Crystal & System & Functional & Remark & Result \\
\hline
OH-terminated amorphous SiO$_{2}$ (4.1 OH nm⁻²) & band of the Si-O stretch of OH bonded to Si (the 2nd highest in wavenumber of 3 such; one mode per cell) at the reacting site after the step (O)2Hf(NEtMe)2* + H2O → (O)2Hf(NEtMe)(OH)* + HNEtMe (earlier: Hf(NEtMe)4 binds at O-H and loses NEtMe as HNEtMe, then the grafted group loses NEtMe as HNEtMe to another O-H), 1.5 nm² supercell & rev-vdW-DF2 & not checked against measurements; one small patch, and a learned potential made the glass; the product may have lower forms & IR band intensity per simulation cell (electric field along the surface normal) 53 km/mol \\
clean β-Ga$_{2}$O$_{3}$(010) surface & C atom (bonded to 3 H and Si; one of 3 alike) of intact adsorbed SiMe3Cl, areal coverage of 0.73 per square nanometer & r2SCAN ΔSCF on r2SCAN+rVV10 geometries & not checked against measurements; the surface is metastable, as it has a lower form; at best metastable, as a reacted form is lower & C 1s photoelectron line shift in binding energy, with C coordinated to 3 H and one Si in TMCS vapor set to zero 0.68 eV; initial-state component of the C 1s core-level shift (CLS) with respect to C bonded to 3 H and Si in the free SiMe3Cl molecule 1.49 eV; final-state effect in the C 1s core-level binding energy shift with respect to C coordinated to 3 H and Si in gas-phase TMCS -0.81 eV \\
the gas-phase dissociative ionization e⁻ + SiCpMe3 → SiMe3⁺ + Cp + 2 e⁻ & - & CCSD(T)//ωB97X-D3(BJ) & not checked against measurements & thermochemical threshold E$_{th}$(0 K) 9.56 eV \\
rutile stannic oxide & substitutional Zn impurity at the Sn site (Zn$_{Sn}$), net spin moment: 3 μB for charge +1, 2 μB for charge 0 & HISS & the same atoms are lower as another defect; such values missed their lab check & Franck–Condon relaxation energy in charge state +1 after a vertical transition from charge state 0 1.35 eV; Huang–Rhys factor S for relaxation in charge state +1 from the geometry of charge state 0 45; accepting-mode phonon energy ħΩ for charge state +1, along the +1/0 configuration coordinate 26 meV; Franck–Condon relaxation energy in charge state 0 after a vertical transition from charge state +1 1.38 eV; Huang–Rhys factor S for relaxation in charge state 0 from the geometry of charge state +1 42; accepting-mode phonon energy ħΩ for charge state 0, along the +1/0 configuration coordinate 29 meV \\